[HSE06 with spin–orbit coupling] tetragonal Al2GeO (space group I-42d, no. 122): S_undoped(300 K) with DOS scattering = -30 uV/K, S_undoped(600 K) with DOS scattering = -44 uV/K, S_undoped(900 K) with DOS scattering = -41 uV/K
[HSE06 with spin–orbit coupling] cubic rubidium hexaiodotellurate: S_undoped(900 K) with DOS scattering = -851 uV/K
[HSE06] ZnSnP14 (space group Pnma): S_undoped(900 K) with DOS scattering = -510 uV/K
[HSE06 with spin–orbit coupling] Ba2AuSb (space group Fm-3m): S_undoped(600 K) with DOS scattering = -352 uV/K, S_undoped(900 K) with DOS scattering = -213 uV/K
[r2SCAN with spin–orbit coupling] orthorhombic magnesium tetraboride (space group Pnma, no. 62) (remark: The undoped crystal's own electrons and holes change the coefficient by 10 μV/K or more up to 10¹⁸ per cm³ at 600 K and up to 10¹⁹ at 900 K, and the second set's often at heavier doping and lower temperature too. Those values hang on the gap, and on giving electrons and holes the same relaxation time. r2SCAN usually makes a gap too narrow. HSE06 gives these bands a gap of 0.67 eV): S_undoped(300 K) with DOS scattering = 701 uV/K, S_undoped(600 K) with DOS scattering = 372 uV/K, S_undoped(900 K) with DOS scattering = 260 uV/K
[HSE06 with spin–orbit coupling] orthorhombic Mg6Ge2Si (space group Immm, no. 71): S_undoped(300 K) with DOS scattering = -525 uV/K, S_undoped(600 K) with DOS scattering = -295 uV/K, S_undoped(900 K) with DOS scattering = -205 uV/K
[r2SCAN with spin–orbit coupling] rucklidgeite (PbBi2Te4) (space group R-3m, no. 166) (remark: The undoped crystal's own electrons and holes change the coefficient by 10 μV/K or more up to 10¹⁹ per cm³ at 300 K, up to 10²⁰ at 600 K and up to 10²⁰ at 900 K, and the second set's often at heavier doping and lower temperature too. Those values hang on the gap, and on giving electrons and holes the same relaxation time. r2SCAN usually makes a gap too narrow. HSE06 gives these bands a gap of 0.11 eV): S_undoped(300 K) with DOS scattering = -130 uV/K, S_undoped(600 K) with DOS scattering = -90 uV/K, S_undoped(900 K) with DOS scattering = -71 uV/K
[r2SCAN with spin–orbit coupling] rhombohedral NaCu3Te2 (space group R-3m, no. 166) (remark: The undoped crystal's own electrons and holes change the coefficient by 10 μV/K or more up to 10¹⁸ per cm³ at 600 K and up to 10¹⁹ at 900 K, and the second set's often at heavier doping and lower temperature too. Those values, of which some even have their sign reversed, hang on the gap, and on giving electrons and holes the same relaxation time. r2SCAN usually makes a gap too narrow. HSE06 gives these bands a gap of 0.79 eV): S_undoped(300 K) with DOS scattering = -666 uV/K, S_undoped(600 K) with DOS scattering = -349 uV/K, S_undoped(900 K) with DOS scattering = -239 uV/K
[HSE06 with spin–orbit coupling] LaRhC2 (space group P41): S_undoped(300 K) with DOS scattering = 2 uV/K, S_undoped(600 K) with DOS scattering = 39 uV/K, S_undoped(900 K) with DOS scattering = 58 uV/K
[HSE06 with spin–orbit coupling] Cu2HgSnTe4 (space group I-42m): S_undoped(300 K) with DOS scattering = -175 uV/K, S_undoped(600 K) with DOS scattering = -170 uV/K, S_undoped(900 K) with DOS scattering = -144 uV/K
[r2SCAN with spin–orbit coupling] CrB-type vanadium monoboride (remark: The undoped crystal's own electrons and holes change the coefficient by 10 μV/K or more up to 10²¹ per cm³ at 300 K, up to 10²¹ at 600 K and up to 10²¹ at 900 K, and the second set's often at heavier doping and lower temperature too. Those values, of which some even have their sign reversed, hang on the overlap, and on giving electrons and holes the same relaxation time. r2SCAN can close a real gap. HSE06 gives these bands no gap): S_undoped(300 K) with DOS scattering = -6 uV/K, S_undoped(600 K) with DOS scattering = -8 uV/K, S_undoped(900 K) with DOS scattering = -10 uV/K
[r2SCAN with spin–orbit coupling] tetragonal Ag3CuS2 (space group I41/a, no. 88) (remark: The undoped crystal's own electrons and holes change the coefficient by 10 μV/K or more up to 10¹⁸ per cm³ at 900 K, and the second set's often at heavier doping and lower temperature too. Those values hang on the gap, and on giving electrons and holes the same relaxation time. r2SCAN usually makes a gap too narrow. HSE06 gives these bands a gap of 1.94 eV): S_undoped(900 K) with DOS scattering = -754 uV/K
[HSE06 with spin–orbit coupling] orthorhombic SrCuScTe2S (space group Cmcm, no. 63): S_undoped(600 K) with DOS scattering = -75 uV/K, S_undoped(900 K) with DOS scattering = -115 uV/K
[r2SCAN with spin–orbit coupling] tetragonal Zr2Pd2InBi (space group I-42d, no. 122) (remark: The undoped crystal's own electrons and holes change the coefficient by 10 μV/K or more up to 10¹⁹ per cm³ at 600 K and up to 10²⁰ at 900 K, and the second set's often at heavier doping and lower temperature too. Those values, of which some even have their sign reversed, hang on the gap, and on giving electrons and holes the same relaxation time. HSE06 gives these bands a gap of 0.56 eV): S_undoped(300 K) with DOS scattering = -333 uV/K, S_undoped(600 K) with DOS scattering = -232 uV/K, S_undoped(900 K) with DOS scattering = -197 uV/K
[r2SCAN with spin–orbit coupling] La3BiO3 (space group C2/m) (remark: The undoped crystal's own electrons and holes change the coefficient by 10 μV/K or more up to 10¹⁸ per cm³ at 600 K and up to 10¹⁹ at 900 K, and the second set's often at heavier doping and lower temperature too. Those values hang on the gap, and on giving electrons and holes the same relaxation time. r2SCAN usually makes a gap too narrow. HSE06 gives these bands a gap of 0.89 eV): S_undoped(600 K) with DOS scattering = 583 uV/K, S_undoped(900 K) with DOS scattering = 436 uV/K
[HSE06 with spin–orbit coupling] rhombohedral ScInS2 (space group R3m, no. 160): S_undoped(600 K) with DOS scattering = 659 uV/K, S_undoped(900 K) with DOS scattering = 474 uV/K
[r2SCAN with spin–orbit coupling] rhombohedral ZrTi2Ni9 (space group R-3m, no. 166) (remark: The undoped crystal's own electrons and holes change the coefficient by 10 μV/K or more up to 10²¹ per cm³ at 300 K, up to 10²¹ at 600 K and up to 10²¹ at 900 K, and the second set's often at heavier doping and lower temperature too. Those values, of which some even have their sign reversed, hang on the overlap, and on giving electrons and holes the same relaxation time. HSE06 gives these bands no gap): S_undoped(300 K) with DOS scattering = 71 uV/K, S_undoped(600 K) with DOS scattering = 88 uV/K, S_undoped(900 K) with DOS scattering = 76 uV/K
[HSE06 with spin–orbit coupling] triclinic InSe3 (space group P1, no. 1): S_undoped(900 K) with DOS scattering = -746 uV/K
[r2SCAN with spin–orbit coupling] orthorhombic Cu2ZnSiSe2S2 (space group Fmm2, no. 42): S_undoped(900 K) with DOS scattering = -655 uV/K
[r2SCAN with spin–orbit coupling] PdF4 (space group Fdd2) (remark: The undoped crystal's own electrons and holes change the coefficient by 10 μV/K or more up to 10¹⁹ per cm³ at 900 K, and the second set's often at heavier doping and lower temperature too. Those values hang on the gap, and on giving electrons and holes the same relaxation time. r2SCAN usually makes a gap too narrow. HSE06 gives these bands a gap of 2.97 eV; The holes are so heavy that they may hop rather than move in bands, which the calculation assumes): S_undoped(600 K) with DOS scattering = -156 uV/K, S_undoped(900 K) with DOS scattering = -198 uV/K
[r2SCAN with spin–orbit coupling] monoclinic Sr2Bi2O2S3 (space group C2/m, no. 12): S_undoped(900 K) with DOS scattering = 409 uV/K
[r2SCAN with spin–orbit coupling] ilmenite-type CuVO3 (space group R-3, no. 148) (remark: The undoped crystal's own electrons and holes change the coefficient by 10 μV/K or more up to 10¹⁹ per cm³ at 600 K and up to 10²⁰ at 900 K, and the second set's often at heavier doping and lower temperature too. Those values, of which some even have their sign reversed, hang on the gap, and on giving electrons and holes the same relaxation time. r2SCAN usually makes a gap too narrow. HSE06 gives these bands a gap of 1.43 eV): S_undoped(600 K) with DOS scattering = -348 uV/K, S_undoped(900 K) with DOS scattering = -218 uV/K
[HSE06 with spin–orbit coupling] La3Ga4Cl (space group I4/mcm): S_undoped(300 K) with DOS scattering = 14 uV/K, S_undoped(600 K) with DOS scattering = 20 uV/K, S_undoped(900 K) with DOS scattering = 23 uV/K
[HSE06 with spin–orbit coupling] molybdenite (molybdenum(IV) sulfide) (space group P63/mmc, no. 194): S_undoped(900 K) with DOS scattering = 608 uV/K